DFT results

Formula & Symmetry & Case & observed & Functional & Remark & Theoretical band gap [eV] \\
\hline
Ta2O5 & Pbam & - & Ta2O5 (phase not stated): band gap = 3.9 eV & optB88-vdW & - & 2.96 \\
As1 Na1 Ti1 & P4/nmm & - & - & HSEsol & - & 0.00 \\
Na1 Nb1 S1 Se1 & P6̄m2 & - & - & HSE06 & doubtful: the step to a band edge, which was taken from another method's bands, may not hold here & 1.10 \\
LaCrO3 & R-3c & - & LaCrO3 (Pnma): band gap = 3.21 eV (powder) & HSE06 & - & 4.40 \\
Cd1 Mg1 O3 Zn1 & Cm & +1.5% biaxial strain in the (001) plane, other dimensions held & - & HSE06@PBE & - & 2.26 \\
ordered Mg₀.₅Zn₀.₅O & R3̄m & - & Mg0.5Zn0.5O (alloy): band gap = 4.5 eV (film) & HSE06@PBE & - & 4.17 \\
Sn2S3Se & P3m1 & - & - & TASK & - & 1.22 \\
C1 N1 Zr2 & Pmmn & - & - & GGA-PBE & - & 0.00 \\
Te2 W1 & - & 2D sheet, -0.75% biaxial strain in its plane & - & GGA-PBE & - & 0.00 \\
Ca1 F4 Mg1 & Cmmm & - & - & HSE06@PBE & - & 8.88 \\
Co1 Pt1 Ti2 Zr2 & C2/m & +2% biaxial strain in the (100) plane & - & GGA-PBEsol & - & 0.00 \\
CsAuCuCl3 & Ama2 & +1.6% uniaxial strain along [100] & - & r2SCAN+D4 & - & 1.33 \\
CuBiF4 & Cmmm & - & - & RPBE & doubtful: it relaxed to a cell whose proportions differ from the given one's by over 8% & 0.00 \\
ordered GaSb₀.₇₅As₀.₂₅ & P4̄3m & on the lattice of Ga4Sb3P & unstrained GaSb0.75As0.25 (alloy, F-43m): band gap = 0.68 eV (polycrystal, 300 K, optical) & r2SCAN+SOC & - & 0.00 \\
Sb2 Te3 & Pnma & -2.4% uniaxial strain along [001] & unstrained Sb2 Te3 (rhombohedral, R-3m): band gap = 0.3 eV & PBE+D3(BJ) & - & 0.23 \\
PbCdH4 & P4/mmm & - & - & optB88-vdW & - & 0.00 \\